DFT results

the Mg-V-Ni compound MgVNi2 (P4/mmm) was studied in r2SCAN meta-GGA, where its states at the Fermi level equals 0.63 per eV per atom.

the thallium gallium titanium bromide Tl2GaTiBr6 (P-1) was studied in r2SCAN+U+rVV10 shifted to the HSE06 gap, where its refractive index at 589 nm (at 21° from b) equals 2.31, its refractive index at 589 nm (at 48° from c) equals 2.38 and its refractive index at 589 nm (nearly perpendicular to the bc plane) equals 2.41.

Within r2SCAN with spin–orbit coupling, K3Ac2BiSe6 (C2/m) is found to have a valence spin splitting of 0.00 meV, a valence spin splitting coefficient α of 0.00 eV Å, a conduction spin splitting of 0.00 meV and a conduction spin splitting coefficient α of 0.00 eV Å.

Mg2RhAu5 (Pbam) was studied in r2SCAN meta-GGA, where its unscreened plasma energy of free electrons equals 4.09 eV, its least unscreened plasma energy over polarisations equals 3.77 eV, its plasmonic quality −ε1/ε2 at 633 nm equals 0.34, its sunlight absorbed by an opaque piece equals 34 %, its daylight through a 10 nm film equals 22 % and its width of hyperbolic range equals 0.00 eV.

Within r2SCAN meta-GGA, TaNi4Zn3 (P4/mmm) is found to have a field gradient Vzz (Ta) of -4.68 ×10²¹ V/m², a field gradient's asymmetry (Ta) of 0.00, a quadrupole coupling size (Ta) of 358 MHz and a highest NQR line (Ta) of 76.8 MHz.

Within r2SCAN meta-GGA, the Nb-Pd-Cu compound Nb2Pd9Cu (P4/mmm) is found to have a plasma frequency of 2.92 eV, a rms Fermi velocity of 3.92 ×10⁵ m/s, a resistivity times mean free path of 27.1 ×10⁻¹⁶ Ω m², a lowest plasma frequency of 2.05 eV, a highest plasma frequency of 3.27 eV and a resistivity times mean free path along best axis of 21.7 ×10⁻¹⁶ Ω m².

Within HSE06 hybrid DFT, the rubidium vanadium phosphide Rb6VP4 (P63mc) is found to have a computed band gap of 0.0 eV.

the barium strontium copper germanide BaSrCuGe3 (Fmmm) was studied in r2SCAN meta-GGA, where its permittivity at 633 nm (ε1) equals 7.8 and its permittivity at 633 nm (ε2) equals 15.

the Sr-La-Pd-Pt compound SrLaPdPt (Amm2) was studied in r2SCAN meta-GGA, where its mean interband ε2 from 800 to 2500 nm equals 20.

Within r2SCAN meta-GGA, the strontium zirconium oxide Sr2ZrO4 (Pbam) is found to have a quadrupole coupling size (Zr) of 55.1 MHz and a highest NQR line (Zr) of 14.6 MHz.

Within r2SCAN+rVV10 shifted to the HSE06 gap, the lead actinium protactinium sulfide Pb2AcPaS6 (R3) is found to have a refractive index at long wavelengths of 2.57, an electronic permittivity of 6.58, a refractive index at 589 nm of 2.76, a birefringence at long wavelengths of 0.075, a birefringence at 589 nm of 0.089 and a Abbe number of 9.9.

ZnNiTiP3O12 (R3c) was studied in r2SCAN+U, where its site moments (Ni) equals 1.35 μB.

Within r2SCAN meta-GGA, Mo4Zr2C3As3 (C2/c) is found to have a mean Bader basin volume (Zr) of 12.1 Å³, a mean Bader basin volume (Mo) of 13.2 Å³, a mean Bader basin volume (C) of 11.2 Å³ and a mean Bader basin volume (As) of 20.2 Å³.

the Y-Mg-Pd-Cu compound YMgPdCu (F-43m) was studied in r2SCAN meta-GGA, where its electrons per atom (filled shells, Y 4d) equals 2.4, its band centre from the Fermi level (filled shells, Y 4d) equals -2.27 eV, its electrons per atom (filled shells, Pd 4d) equals 9.4, its band centre from the Fermi level (filled shells, Pd 4d) equals -3.24 eV, its electrons per atom (filled shells, Cu 3d) equals 9.8 and its band centre from the Fermi level (filled shells, Cu 3d) equals -3.05 eV.

Within r2SCAN meta-GGA, the La-Zn-Ga-Al compound La2Zn3GaAl4 (P-4m2) is found to have a permittivity at 633 nm (ε1) of 0.68 and a permittivity at 633 nm (ε2) of 29.

Within r2SCAN meta-GGA, the sodium cerium neodymium sulfide Na4Ce3NdS8 (R-3m) is found to have a nearest neighbours (Nd–S) of 2.85 Å, a nearest neighbours (Ce–S) of 2.86 Å and a nearest neighbours (Na–S) of 2.97 Å.